isolated neutral Br–Cs diatomic system, lowest-lying state found, unrestricted orbitals by scalar-relativistic Hartree-Fock (remark: unlike r2SCAN's) → net number of unpaired spins (1.4 Å apart) 0.00
Si in Fd$\bar{3}$m, B_Si at the (111) CTB, charge state 0, carrier included as in heavily doped material, relative to the bulk site by r2SCAN (VASP) (remark: not checked against measurements) → site energy (1.2 Å from the fault's middle, in hexagonal stacking) 0.022 eV, site energy (2.0 Å from the fault's middle, in cubic stacking) -0.010 eV, site energy (4.3 Å from the fault's middle, in cubic stacking) -0.011 eV, site energy (5.1 Å from the fault's middle, in cubic stacking) -0.011 eV, site energy (7.5 Å from the fault's middle, in cubic stacking) -0.001 eV
Ir in Fm-3m, Co migration by the vacancy mechanism, on Ir's site, paired with a vacancy of Ir by optB86b-vdW on r2SCAN geometries (remark: not checked against measurements) → migration barrier (in all three dimensions) 2.29 eV, top of the highest hop in which the guest moves (above the lowest guest-vacancy pair) 1.50 eV, solute-vacancy binding energy (positive if they attract) -0.03 eV
Ni_Ru defect 0.7 Å below the Ru(10$\bar{1}$0) surface by RPBE on rescaled rev-vdW-DF2 geometries (remark: the same calculation in rev-vdW-DF2 missed its lab check on pure metals) → substitution energy (Ni taken from ferromagnetic solid Ni, Ru returned to solid Ru) 0.02 eV, segregation energy (from the like site 4.6 Å deep, negative if this site is favored) -0.26 eV
zinc-blende GeSi in F$\bar{4}$3m, H dopant on a Ge site (HGe) by G₀W₀@r2SCAN + r2SCAN relaxation energies (remark: not converged with the cell's size; not checked against measurements) → transition level above valence band (0/-1) 0.54 eV
4H-SiC, Mg dopant on a Si site paired with a C antisite on the Si site (MgSi–CSi), 4H polytype, charge 0, C1 but nearly Cs symmetry, local vibrational mode: the highest of 4, mainly a stretch of C-C by r²SCAN (remark: the ground state's spin is unsure) → share of the mode's kinetic energy (on the defect's C) 0.53, share of the mode's kinetic energy (on a C 1.42 Å from the defect's C) 0.43, angle of the motion from the c axis (for the defect's C) 9 degrees
alpha-Al2O3 in R-3c, C on Al's site next to Cl on O's site, charge +2, C1 symmetry by r²SCAN → mean distance from C to 3 O neighbours (for the defect's C) 1.293 Å, net spin moment 0 μB
pristine Mo(110), reaction HfCl4 → HfCl3* + Cl* at a full inhibitor layer of pyridine (bound by pyridine → C5H4N* + ½ H2; 4.6 per nm²), 1.54 nm² of surface per supercell by r2SCAN+rVV10 → reacting Hf-Cl distance at the transition state 3.55 Å, reacting Cl-Mo distance at the transition state 2.51 Å
NiAl in Pm$\bar{3}$m, S at an interstitial site (S$_\text{i}$), p(S$_2$) = 1 bar, compound formation neglected by PBEsol on rescaled r2SCAN geometries (remark: not checked against measurements) → log10 of the solubility in S atoms per host atom (100 °C) -44.6, log10 of the solubility in S atoms per host atom (400 °C) -26.5, log10 of the solubility in S atoms per host atom (800 °C) -18.1
amorphous Ta$_2$O$_5$ surface with an OH density of 4.7 nm⁻², reaction O-H* + MoO2(acac)2 → O-MoO2(acac)* + Hacac (MoO2(acac)2 = bis(acetylacetonato)dioxomolybdenum), 10 Pa gas pressure, 1.27 nm² cell by transition-state theory on rev-vdW-DF2//r2SCAN+rVV10 (remark: not checked against measurements; one patch of a glass that a learned potential made; the slab has a lower form) → Arrhenius activation energy of desorption of the gaseous product (250 °C) 0.83 eV, log10 of the rate constant of desorption of the gaseous product in s⁻¹ (250 °C) 10.5
the reaction SiCl2OCH3* → CH3O* + SiCl2* on Si-terminated NbSi2(10-12) by rev-vdW-DF2 → O-Si distance in the transition state (breaking bond) 3.42 Å, magnitude of the transition state's imaginary frequency (rigid slab) 89 cm-1, net Bader charge on the adsorbate in the transition state -1.00 e, zero-point correction to the forward barrier -0.03 eV
organosilicate glass (SiCOH) with CH2 as a quarter of its bridges (modelled as Si32C16O48H32), reaction Si-C + H2O → Si-OH + H-C of one molecule with one Si-C bond, at one 1.87 Å bond picked as typical, with the attacked Si bonded to 2 O and 2 C, and the leaving C to 2 H and 2 Si at angles of 108°, 108° and 120° to the bond by rev-vdW-DF2 on r2SCAN+rVV10 geometries (remark: the same calculation in r2SCAN+rVV10 missed its lab check on reaction energies; the glass is a bond-switching model) → reaction energy (from the free gas and the empty glass, negative if favourable) -0.27 eV
the gas-phase reaction Fe(acac)3 + HF → FeF(acac)2 + Hacac, acac: acetylacetonato by transition-state theory on r2SCAN-D4//ωB97M-V (remark: not checked against measurements; a ground state's spin is unsure; the barrier from the reactants' complex may be much higher) → log10 of the rate per molecule in s⁻¹ under 100 Pa of the co-reactant (200 °C) -1.0, log10 of the rate per molecule in s⁻¹ under 100 Pa of the co-reactant (300 °C) -0.6, log10 of the rate per molecule in s⁻¹ under 100 Pa of the co-reactant (400 °C) -0.3
m-HfO$_2$, S dopant on an O site (SO), 3-fold Hf-coordinated O site, mean distance 2.08 Å, total magnetic moment 1 μB for q = +1 and 0 μB for q = 0 by DD-r2SCAN (remark: it has rearranged away from the named sites; one charge is never the lowest (negative U); such values missed their lab check) → emission width at 0 K (electron capture at charge +1) 0.62 eV
gaseous Ir(acac)(chd), name: (acetylacetonato)(1,3-cyclohexadiene)iridium by ωB97X-D3(BJ) → zero-point energy 6.553 eV
bare RuAl(110), C atom (bonded to 3 H and Al; one of 2 alike) of intact adsorbed AlHMe2, coverage 1.00 per nm² by PBEsol ΔSCF on r2SCAN+rVV10 geometries (remark: its lab check passed, but had no case like this; partly dissociated, with a bond stretched by over 18%; at best metastable, as a reacted form is lower) → core-level C 1s binding energy (from the Fermi level, calibrated to one measured line) 282.67 eV
the gas-phase dissociative electron attachment e⁻ + GaMe2(GeH3) → GaMe(GeH3) + CH3⁻ by ωB97M-V//ωB97X-D3(BJ) (remark: not checked against measurements) → thermochemical threshold energy at 0 K 3.09 eV
a-In-Zn-O (cation ratio In:Zn = 1:5), Zn atom (bonded to 5 O; 3.85 Å from the defect) at an O vacancy (charge +2; the missing O was bonded to 3 In and 2 Zn; nearest metals In at 2.5 Å, In at 2.5 Å, Zn at 2.5 Å, In at 2.6 Å and Zn at 2.7 Å) by LAK on r2SCAN geometries (remark: such values missed their lab check; a learned potential made the glass) → quadrupole coupling C_Q of ⁶⁷Zn 28.8 MHz
bare Cu(111) surface, Cl atom (bonded to Mo, and to 2 Cu of the surface; one of 2 alike) of intact adsorbed MoCl5, surface concentration Γ = 1.14 nm⁻² by RPBE ΔSCF on r2SCAN+rVV10 geometries (remark: its lab check passed, but had no case like this; may include a change of magnetic state) → core-level Cl 2p3/2 binding energy (from the Fermi level, calibrated to one measured line) 198.52 eV
amorphous In-Ga-Zn-O (In:Ga:Zn = 4:1:1), In atom (bonded to 5 O; to 6 O without the defect; 2.56 Å from the defect) at an O vacancy holding one H (charge -1; as H on metal; the missing O was bonded to 3 In and 1 Ga; nearest metals In at 2.2 Å, In at 2.2 Å, Ga at 2.6 Å, In at 2.9 Å and In at 3.0 Å) by r²SCAN (remark: not checked against measurements; a learned potential made the glass; metals trap two of the electrons, and in HSE06 such forms are almost never as stable as charge +1; includes a lasting rearrangement of the glass; without the cell's charged background, about 0.2 eV higher per unit of positive charge; with the core hole its sign may differ) → initial-state In 1s binding-energy shift (relative to its element's mean in the defect-free film) 0.27 eV, initial-state In 1s binding-energy shift (relative to the same atom without the defect) 0.08 eV
the Σ25 (430)[001] symmetric tilt grain boundary in fluorite CoSi2 by PBEsol (remark: not checked against measurements; may include another fault beside the boundary; a lower structure may exist; may depend on the cell's size) → work of separation 3.19 J/m²
As_2O≡Ga• near Al$_2$O$_3$ on cation-terminated In$_{0.5}$Ga$_{0.5}$As(001), 0.5 Å into the In0.5Ga0.5As from interface 1, the upper cation-terminated (001) face of In0.5Ga0.5As against Al2O3, total charge +1, reaction: Ga-H + H in a bond of the channel → bare Ga + H2 by HISS (remark: one path at one site in one model; the bonds that change differ from those named; the reactants have a lower arrangement; the products have a lower arrangement; not checked against measurements) → reaction energy (final less initial state) -0.16 eV
CH adsorbed on Ni(111) by rev-vdW-DF2 → net Bader charge on the adsorbate -0.39 e, work function change on adsorption (one adsorbate per 0.85 nm²) -0.18 eV, highest harmonic wavenumber of the adsorbate 2982 cm-1
gaseous GaF(NH2), name: amidofluorogallium by CCSD(T)//ωB97X-D3(BJ) (remark: not checked against measurements) → vertical ionization energy 9.09 eV, adiabatic ionization energy 7.87 eV, vertical electron affinity 1.70 eV, adiabatic electron affinity 2.11 eV, anion vertical detachment energy 2.53 eV